DFT results

We ran DFT (r2SCAN) on Ba2SiS2Se2 (No. 11) and found that its mean electronic relative permittivity is 4.705 and its long-wavelength refractive index (mean over directions) is 2.169.
We ran DFT (LDA) on RbMg4SbBi2 (No. 123) (remark: doubtful) and found that its mean electronic relative permittivity is 12.04 and its long-wavelength refractive index (mean over directions) is 3.469.